DFT results

compound  method  remark  result
amorphous Ge0.35Te0.27Se0.38  r2SCAN+rVV10  a learned potential made the glass; this method failed its lab check; its conductivities tend to be low  Allen-Feldman thermal conductivity at 600 K 0.140 W/m-K
amorphous silicon barium yttrium oxynitride (Ba/(Si+Ba+Y) = 0.2, Y/(Si+Ba+Y) = 0.1, N/(N+O) = 0.16)  r2SCAN+rVV10  a learned potential made the glass; this method failed its lab check; its conductivities tend to be low  Allen-Feldman thermal conductivity at 100 K 0.336 W/m-K; Allen-Feldman thermal conductivity at 150 K 0.454 W/m-K; Allen-Feldman thermal conductivity at 200 K 0.538 W/m-K; Allen-Feldman thermal conductivity at 250 K 0.599 W/m-K; Allen-Feldman thermal conductivity at 400 K 0.708 W/m-K; Allen-Feldman thermal conductivity at 500 K 0.747 W/m-K
amorphous Hf0.5Nb0.37Ta0.13O2.25  r2SCAN+rVV10  a learned potential made the glass; this method failed its lab check; its conductivities tend to be low  Allen-Feldman thermal conductivity at 600 K 0.842 W/m-K
amorphous Si0.12Te0.49Se0.39  r2SCAN+rVV10  a learned potential made the glass; this method failed its lab check; its conductivities tend to be low  Allen-Feldman thermal conductivity at 100 K 0.120 W/m-K; Allen-Feldman thermal conductivity at 150 K 0.124 W/m-K; Allen-Feldman thermal conductivity at 200 K 0.126 W/m-K; Allen-Feldman thermal conductivity at 250 K 0.127 W/m-K; Allen-Feldman thermal conductivity at 400 K 0.128 W/m-K; Allen-Feldman thermal conductivity at 500 K 0.129 W/m-K